Calculated properties

According to hybrid DFT (HSE06), neutral V_Ir in IrPTe [#198] (24-atom cell) has a calculated largest energy gap near the Fermi level of 0.649 eV and a calculated energy of the lowest unoccupied state relative to the highest occupied state of 0.000 eV.
At the vdW-DF-C09 level, Hf₃Pd₄Si₄ [#71] shows a formation energy per atom of -0.87 eV per atom.
At the hybrid DFT (HSE06) level, As_Se in RbAg₃Se₂ [#164] (1 in 12) (remark: doubtful: a hybrid seldom loses a moment, so this one has probably kept a false state from its start) shows a calculated largest energy gap near the Fermi level of 2.181 eV, a calculated energy of the lowest unoccupied state relative to the highest occupied state of 0.000 eV, a net μ_spin per cell of 0.000 Bohr magnetons and a largest atomic spin magnetic moment of 0.000 Bohr magnetons.
At the DFT (r2SCAN) level, As substituting for Sb in In3AlP3Sb [Cm] (1 in 4) shows an a-axis length of 15.47 Å, a unit-cell edge length b of 4.202 Å, a length of lattice vector c of 7.247 Å, an average distance from the dopant site to its 4 nearest neighbors of 2.569 Å and an atomic volume change ΔΩ/Ω_0 of -1.493 %.
According to hybrid DFT (HSE06), a (100)-oriented BaPtIn₃ surface [#129] (9.6 Å film) has a calculated band gap of 0.00 eV.
At the r²SCAN+D3(BJ) level, a freestanding sheet of IrPt₂S₆ [#12] (2 layers) shows a DOS within ~0.2 eV of E_F of 0.399 states/eV per atom.
According to DFT (PBEsol), a (110)-oriented Ir₅CuAl₄ surface [#123] (4.2 Å film) has a WF of 5.05 eV.
At the DFT (r2SCAN) level, a (100)-oriented MoAlSb surface [#107] (3.4 Å film) shows a WF of 4.32 eV.